Relaxed structures from a DFT study of the recoil ejection of Cl from the surface of aminated monoclinic HfO2(001), with 3.8 bridging NH2 and 3.8 bridging OH per nm², then modified (added HCl: 5.7 per nm²)

They can include metastable forms, forms that only their symmetry keeps from distorting, and reference structures, such as a clean host or a free molecule. Many lattices were held, and may come from another functional. Learned potentials proposed many of the starting structures, and made any amorphous part.

A slab (6 Cl, 30 H, 32 Hf, 8 N and 64 O atoms), relaxed in r2SCAN with the first 40 atoms held:
140
Lattice="10.179 0 0 0 10.3684 0 0 0 28.5" pbc="T T F"
H 9.373 1.047 2
H 4.284 1.05 2.001
H 4.287 6.232 2
H 9.374 6.232 2.001
H 3.098 2.048 2.49
H 8.188 2.046 2.488
H 3.101 7.231 2.486
H 8.187 7.23 2.488
N 3.767 1.36 2.815
N 8.857 1.359 2.814
N 3.769 6.543 2.813
N 8.856 6.543 2.814
O 4.429 3.962 3.258
O 9.518 3.962 3.258
O 4.428 9.146 3.258
O 9.518 9.146 3.258
H 0.518 0.019 3.366
H 5.608 0.019 3.365
H 0.519 5.203 3.365
H 5.607 5.203 3.369
O 1.145 0.739 3.639
O 6.234 0.739 3.64
O 1.146 5.925 3.638
O 6.234 5.923 3.642
Hf 2.993 4.974 4.156
Hf 8.082 4.974 4.157
Hf 2.992 10.159 4.157
Hf 8.082 10.158 4.157
Hf 5.071 2.413 4.382
Hf 10.161 2.412 4.382
Hf 5.071 7.597 4.382
Hf 10.16 7.596 4.382
O 1.775 3.385 4.637
O 6.864 3.384 4.637
O 1.775 8.568 4.637
O 6.864 8.569 4.637
O 3.574 1.24 5.471
O 8.664 1.239 5.471
O 3.574 6.424 5.47
O 8.663 6.423 5.471
O 4.033 3.896 5.771
O 9.123 3.897 5.77
O 4.032 9.08 5.775
O 9.122 9.08 5.776
O 0.781 1.696 6.319
O 5.873 1.693 6.31
O 0.78 6.883 6.317
O 5.872 6.879 6.311
Hf 2.455 2.785 6.643
Hf 7.545 2.783 6.638
Hf 2.454 7.968 6.643
Hf 7.543 7.967 6.645
Hf 4.707 0.226 7.097
Hf 9.8 0.22 7.097
Hf 4.707 5.408 7.094
Hf 9.796 5.409 7.097
O 1.329 4.317 7.342
O 6.414 4.307 7.349
O 6.42 9.496 7.349
O 1.332 9.496 7.352
O 3.14 1.347 8.034
O 8.233 1.346 8.027
O 3.132 6.53 8.035
O 8.222 6.531 8.038
O 3.617 3.863 8.332
O 8.704 3.859 8.326
O 3.617 9.048 8.346
O 8.708 9.044 8.35
O 0.348 0.853 8.982
O 5.454 0.887 8.961
O 0.339 6.042 8.981
O 5.443 6.063 8.961
Hf 2.061 4.959 9.266
Hf 7.153 4.968 9.261
Hf 2.058 10.13 9.278
Hf 7.159 10.146 9.265
Hf 4.266 2.383 9.666
Hf 9.365 2.385 9.658
Hf 4.259 7.558 9.675
Hf 9.36 7.566 9.693
O 0.933 3.404 9.932
O 5.994 8.628 9.949
O 5.988 3.454 9.973
O 0.922 8.6 9.954
O 2.728 1.279 10.591
O 7.828 1.276 10.577
O 2.721 6.449 10.599
O 7.821 6.437 10.608
O 8.293 3.926 10.93
O 3.186 3.962 10.955
O 3.179 9.121 10.988
O 8.26 9.131 10.992
O 4.994 1.71 11.575
O 10.066 1.772 11.614
O 4.98 6.914 11.574
O 10.07 6.922 11.607
Hf 1.658 2.721 11.831
Hf 6.75 2.703 11.808
Hf 1.616 7.957 11.913
Hf 6.654 8.027 11.869
Hf 3.909 0.198 12.316
Hf 9.039 0.203 12.339
Hf 8.915 5.425 12.255
Hf 3.792 5.473 12.299
O 5.544 4.235 12.531
O 0.551 4.386 12.452
O 0.51 9.508 12.515
O 5.585 9.522 12.535
H 1.168 5.087 12.825
H 1.462 0.328 12.958
H 6.556 0.331 12.959
O 2.113 1.092 13.049
O 7.209 1.091 13.047
O 7.296 6.401 13.024
O 2.181 6.343 13.088
H 5.833 4.514 13.42
Cl 2.974 3.585 13.908
Cl 8.015 3.613 13.896
H 6.843 6.308 13.889
Cl 2.952 8.873 14.064
Cl 8.067 8.895 14.092
H 0.387 6.542 14.263
N 4.595 0.95 14.45
N 9.674 6.059 14.372
N 9.699 1.002 14.458
H 5.192 1.774 14.497
H 10.113 1.929 14.61
Cl 4.975 6.128 14.69
H 9.033 6.721 14.808
H 5.093 0.182 14.898
H 0.171 0.333 14.869
H 8.864 0.997 15.042
H 3.757 1.153 14.992
H 9.828 5.261 15.017
H 2.253 6.157 14.991
N 2.253 5.929 16.008
H 1.598 5.078 16.21
H 3.231 5.711 16.222
Cl 0.343 3.706 16.461
H 1.96 6.743 16.545
